First-principles data

With r2SCAN with HSE06's shift, we obtain for amorphous Hf62Lu38 oxynitride with 50% N (remark: a learned potential made the glass) a computed Tauc gap of 3.19 eV and a refractive index at 633 nm of 2.430.

With r2SCAN with HSE06's shift, we obtain for amorphous Ti67Si33 oxide (remark: a learned potential made the glass) a computed Tauc gap of 4.34 eV and a refractive index at 633 nm of 2.051.

With r2SCAN with HSE06's shift, we obtain for melt-quenched amorphous As–Sb–Se–S (15 at.% As, 40 at.% Sb, 33 at.% Se and 12 at.% S) (remark: a learned potential made the glass; this method failed a lab check: Tauc gap, between like materials) a computed Tauc gap of 0.966 eV.

With r2SCAN with HSE06's shift, we obtain for melt-quenched amorphous HfLaOx (Hf:La = 86:14) (remark: a learned potential made the glass) a computed Tauc gap of 5.58 eV and a refractive index at 633 nm of 2.074.

With r2SCAN with HSE06's shift, we obtain for melt-quenched amorphous Si-B-O-N (cation ratio Si:B = 77:23, N/(N+O) = 0.48) (remark: a learned potential made the glass) a computed Tauc gap of 5.32 eV and a refractive index at 633 nm of 1.711.

Calculations on melt-quenched amorphous AlBSiOx (Al:B:Si = 63:31:6) with r2SCAN with HSE06's shift (remark: a learned potential made the glass) yield a computed Tauc gap of 6.28 eV and a refractive index at 633 nm of 1.592.

With r2SCAN with HSE06's shift, we obtain for melt-quenched amorphous As–Se–S (22 at.% As, 49 at.% Se and 29 at.% S) (remark: a learned potential made the glass; this method failed a lab check: Tauc gap, between like materials) a computed Tauc gap of 1.73 eV.

Calculations on melt-quenched amorphous ZrBiNbOx (Zr:Bi:Nb = 50:25:25) with r2SCAN with HSE06's shift (remark: a learned potential made the glass) yield a computed Tauc gap of 4.03 eV and a refractive index at 633 nm of 2.239.

With r2SCAN with HSE06's shift, we obtain for melt-quenched amorphous TiHfLaOx (Ti:Hf:La = 50:25:25) (remark: a learned potential made the glass) a computed Tauc gap of 4.47 eV and a refractive index at 633 nm of 2.166.

Calculations on melt-quenched amorphous Ge–Te–S (20 at.% Ge, 45 at.% Te and 35 at.% S) with r2SCAN with HSE06's shift (remark: a learned potential made the glass; this method failed a lab check: Tauc gap, between like materials) yield a computed Tauc gap of 0.842 eV.

Calculations on amorphous Si36Ga9As6Se49 with r2SCAN with HSE06's shift (remark: a learned potential made the glass; this method failed a lab check: Tauc gap, between like materials) yield a computed Tauc gap of 1.94 eV.

With r2SCAN with HSE06's shift, we obtain for melt-quenched amorphous Si-B-O-N (cation ratio Si:B = 85:15, N/(N+O) = 0.58) (remark: a learned potential made the glass) a computed Tauc gap of 4.73 eV and a refractive index at 633 nm of 1.798.